| crystal | case | method | remark | result |
|---|---|---|---|---|
| amorphous InGaO_x (In/Ga = 2/1) | O atom (neighbours In at 2.02 Å (which has 5 O), In at 2.05 Å (5 O), In at 2.19 Å (6 O); 2.14 Å from the defect) at an O vacancy (charge +2; the missing O was bonded to 4 In; nearest metals In at 2.3 Å, In at 2.3 Å, In at 2.5 Å, In at 2.7 Å and Ga at 3.8 Å) | HSE06 on r²SCAN geometries | such values missed their lab check; a learned potential made the glass | quadrupole coupling C_Q of ¹⁷O 6.36 MHz; field-gradient asymmetry η 0.58 |
| supported Al_6 cluster on bare TaC(100) | lowest-energy isomer identified, without surface reaction | GGA-PBEsol | the same calculation in r2SCAN+rVV10 missed its lab check | binding energy per atom against isolated adatoms (positive if bound) 0.36 eV; energy per atom relative to the bulk metal 0.07 eV; binding energy per atom against free atoms (positive if bound) 3.74 eV; energy to split into adsorbed clusters of 4 and 2 atoms 0.23 eV; energy to split into adsorbed clusters of 3 and 3 atoms 0.47 eV |